Calculated properties

ordered Al0.2Sc0.8N (space group R-3m)
functional: PBE
theoretical density: 4.225 g/cc
average distance from each atom to its closest neighbor: 2.206 Å
lattice constant a: 3.138 Å
c lattice constant: 38.27 Å
average distance from the Al site to its 6 nearest neighbors: 2.137 Å

LiMnAs (space group P4/nmm)
functional: PBEsol
theoretical density: 4.887 g/cc
average distance from each atom to its closest neighbor: 2.515 Å
lattice constant a: 3.827 Å
c lattice constant: 6.346 Å
average distance from the Li site to its 13 nearest neighbors: 2.987 Å
lab value: LiMnAs (LiMnP type, P4/nmm): density = 4.02 g/cm³ (measured density)

MgN2 (space group I4/mmm)
functional: PBEsol
theoretical density: 2.957 g/cc
average distance from each atom to its closest neighbor: 1.550 Å
lattice constant a: 3.287 Å
c lattice constant: 5.438 Å
average distance from the Mg site to its 10 nearest neighbors: 2.345 Å

Sc2GaAlO6 (space group Cm)
functional: r2SCAN
theoretical density: 4.259 g/cc
average distance from each atom to its closest neighbor: 1.897 Å
lattice constant a: 12.11 Å
cell parameter along the b axis: 3.159 Å
c lattice constant: 5.784 Å
∠(a, c) of the conventional cell: 95.08 degrees

In3BP2As2 (space group R3m)
functional: PBE
theoretical density: 4.879 g/cc
average distance from each atom to its closest neighbor: 2.385 Å
lattice constant a: 4.070 Å
c lattice constant: 40.35 Å
average distance from the B site to its 4 nearest neighbors: 2.312 Å

Cd3SiTe (space group Pmmm)
functional: LDA
theoretical density: 6.933 g/cc
average distance from each atom to its closest neighbor: 2.747 Å
lattice constant a: 3.014 Å
cell parameter along the b axis: 5.275 Å
c lattice constant: 7.427 Å
mean first-shell distance ⟨R⟩ for the Cd site: 2.856 Å

CdZnNI (space group R3m)
functional: r2SCAN
theoretical density: 6.957 g/cc
average distance from each atom to its closest neighbor: 2.462 Å
lattice constant a: 3.597 Å
c lattice constant: 20.37 Å
average distance from the Cd site to its 3 nearest neighbors: 2.502 Å

wurtzite cuprous iodide
functional: PBE
theoretical density: 5.644 g/cc
average distance from each atom to its closest neighbor: 2.628 Å
lattice constant a: 4.284 Å
c lattice constant: 7.051 Å
average distance from the I site to its 4 nearest neighbors: 2.630 Å
lab value: a = 4.31 Å (wurtzite, 298 K); CuI (marshite, F-43m): density = 5.68 g/cm³ (measured specific gravity)

Ga13Ge2 (space group R-3m)
functional: r2SCAN
theoretical density: 5.001 g/cc
average distance from each atom to its closest neighbor: 2.420 Å
lattice constant a: 8.315 Å
c lattice constant: 17.49 Å
mean first-shell distance ⟨R⟩ for the Ga site: 2.590 Å

InScO3 (space group P63/mmc)
functional: PBEsol
theoretical density: 5.398 g/cc
average distance from each atom to its closest neighbor: 2.082 Å
lattice constant a: 3.431 Å
c lattice constant: 12.54 Å
average distance from the Sc site to its 5 nearest neighbors: 2.032 Å

Nb2MoCN2 (space group P3m1)
functional: PBEsol
theoretical density: 8.468 g/cc
average distance from each atom to its closest neighbor: 2.187 Å
lattice constant a: 2.923 Å
c lattice constant: 8.530 Å
average distance from the Mo site to its 6 nearest neighbors: 2.171 Å

TaVN2 (space group Imm2)
functional: r2SCAN
theoretical density: 11.09 g/cc
average distance from each atom to its closest neighbor: 2.116 Å
lattice constant a: 2.860 Å
cell parameter along the b axis: 11.07 Å
c lattice constant: 4.914 Å
average distance from the V site to its 6 nearest neighbors: 2.142 Å